Computed values

compound & functional & remark & result \\
\hline
one In atom on free-standing single-layer trigonal-prismatic (1H) MoS2 with one top-face S vacancy, at 2% biaxial tensile strain & r2SCAN+rVV10 & not checked against measurements; the top is a crossing of two electronic states & activation energy for passing through the sheet from above, starting from the landing site 5.62 eV; penetration barrier from below, relative to the landing site 5.24 eV \\
one Ga atom on substrate-free monolayer 1H-WSe2 with an isolated O_Se point defect in the top Se sublayer & HSE06+rVV10 on r2SCAN+rVV10 geometries & not checked against measurements & activation energy for passing through the sheet from above, starting from the landing site 3.80 eV; penetration barrier from below, relative to the landing site 3.28 eV \\
one Zr atom on free-standing monolayer 1T-PtS2 with two S vacancies, one in each face and as close as they can be & rev-vdW-DF2 on r2SCAN+rVV10 geometries & not checked against measurements; may not be converged; the empty opening is metastable; a trap on the path costs more to leave; leaving the opening costs more & through-sheet diffusion barrier from where the atom lands 0.12 eV \\
one Cd atom on a free-standing octahedral (1T) SnS2 monolayer missing one S atom from its upper face & HSE06+rVV10 on r2SCAN+rVV10 geometries & not checked against measurements; may not be converged; a trap on the path costs more to leave; from below, a trap on the path costs more to leave & activation energy for passing through the sheet from above, starting from the landing site 1.15 eV; penetration barrier from below, relative to the landing site 0.72 eV \\
one Ca atom on substrate-free monolayer 1H-WS2 with an isolated O_S point defect in the top S sublayer & rev-vdW-DF2 on r2SCAN+rVV10 geometries & not checked against measurements; assumes that the spin changes freely & activation energy for passing through the sheet from above, starting from the landing site 7.14 eV; penetration barrier from below, relative to the landing site 6.37 eV \\
single Re atom on free-standing ML 1T-HfSe2 with a top-bottom Se vacancy pair at the shortest possible separation & HSE06+rVV10 on r2SCAN+rVV10 geometries & not checked against measurements; the empty opening is metastable; leaving the opening costs more & through-sheet diffusion barrier from where the atom lands 1.33 eV \\
one H atom on free-standing single-layer 1H-MoS2 bearing one top-face O-for-S substitution & r2SCAN+rVV10 & r2SCAN+rVV10 missed the one such barrier measured; the atom probably desorbs more easily than it passes & penetration barrier from the landing site, approaching from above 1.55 eV; barrier to pass through the sheet from where it lands, from below 1.01 eV \\
individual Nb atom on a free-standing 1H-WSe2 membrane with a hole of one W atom and the six Se atoms bonded to it & HSE06+rVV10 on r2SCAN+rVV10 geometries & not checked against measurements; the top is a crossing of two electronic states; the empty opening is metastable; leaving the opening costs more & through-sheet diffusion barrier from where the atom lands 0.28 eV \\
one Sc atom on substrate-free monolayer 1H-WS2 with an isolated O_S point defect in the top S sublayer & HSE06+rVV10 on r2SCAN+rVV10 geometries & not checked against measurements & activation energy for passing through the sheet from above, starting from the landing site 4.14 eV; penetration barrier from below, relative to the landing site 2.62 eV \\
single Cr atom on unsupported pristine single-layer graphene at 2% equibiaxial tensile strain & RPBE on r2SCAN+rVV10 geometries & not checked against measurements; assumes that the spin changes freely & through-sheet diffusion barrier from where the atom lands 7.15 eV \\
one Ca atom on a free-standing pristine ZrS2 monolayer with the octahedral 1T structure & RPBE on r2SCAN+rVV10 geometries & not checked against measurements; may not be converged; assumes that the spin changes freely & through-sheet diffusion barrier from where the atom lands 4.29 eV \\
one Mn adatom on freestanding perfect h-BN monolayer with the in-plane lattice expanded by 6% biaxially & rev-vdW-DF2 on r2SCAN+rVV10 geometries & not checked against measurements; assumes that the spin changes freely & through-sheet diffusion barrier from where the atom lands 2.69 eV \\
one Ni atom on free-standing monolayer h-BN with a four-atom hole (one N and its three neighbours) whose 6 rim atoms each carry one H & RPBE on r2SCAN+rVV10 geometries & not checked against measurements; assumes that the spin changes freely & through-sheet diffusion barrier from where the atom lands 0.04 eV \\
one Hf atom on free-standing monolayer 1H-WSe2 with O in place of one Se of the upper face & RPBE on r2SCAN+rVV10 geometries & not checked against measurements; the top is a crossing of two electronic states; a trap on the path costs more to leave; from below, a trap on the path costs more to leave; the highest hop lies on one face, not in the crossing & activation energy for passing through the sheet from above, starting from the landing site 1.92 eV; penetration barrier from below, relative to the landing site 0.23 eV \\